According to r2SCAN+rVV10, N17Ti16 [No. 2] has a volume of 10 Å³/atom. At the r2SCAN+rVV10 level, La3BiTe3 [R3c] shows a density of 7.32 g/cm³, an energy above competing phases of -19 meV/atom and a cohesive energy of 4.99 eV/atom. According to r2SCAN+D4, La6Sn6V5S22 [P-1] has a net moment of 0.0 μB/atom. At the r2SCANh level, Ag47InS24 [No. 10] shows a density of 6.64 g/cm³. According to r2SCAN+rVV10, Ba3Ge4Te [No. 140] has a shear modulus of 18 GPa and a Young's modulus of 45 GPa. At the r2SCAN level, a neutral vacant O site in AcO3Ru [No. 62] shows a change of the net moment by a vacancy of 0.00 μB. According to PET-MAD, in a cluster expansion on structures that the potential relaxed and DFT didn't, Ge2Mg2Sr [No. 139] (pair: Ge Mg) (remark: or higher) has a disordering temperature by a learned potential's cluster expansion of 4000 K and a temperature of full disorder by a learned potential's cluster expansion of 4000 K. At the r2SCAN+rVV10 level, MoO18Te5 [No. 4] shows a theoretical band gap of 2.1 eV.